Calculated properties

Q: What does r2SCAN+rVV10 give for a rearranged configuration of clean monoclinic HfO2(001) after Cl-for-O substitution (0.9 O nm⁻², 2 Cl per O) (1.05 nm² surface cell)?
A: The mean Bader charge before modification of surface Hf bonded to 1 Cl of the added atoms is 2.66 e, the mean atoms-in-molecules (AIM) Bader charge after the modification for surface Hf having 1 added Cl in its coordination shell is 2.64 e, the mean Hf–O back-bond length before modification, for back bonds that stay intact, surface Hf bonded to 1 of the added Cl is 2.088 Å and the d_bb(Hf–O), mean over intact back bonds, after modification, surface Hf bonded to 1 added Cl is 2.074 Å.